| Crystal | Case | Theory | Remark | Segregation energy from a substitutional site in bulk NiSi (negative if bound) (most stable site) [eV] |
|---|---|---|---|---|
| Sn substituting for Si at the (110) twin boundary in MnP-type NiSi | one solute atom per 0.68 nm² | r²SCAN | not checked against measurements | -0.12 |